Calculated properties

| compound | symmetry | theory | density of states within about 0.2 eV of the Fermi level [states/eV per atom] |
|---|---|---|---|
| ZrVSb | I4/mmm | r2SCAN meta-GGA | 0.566 |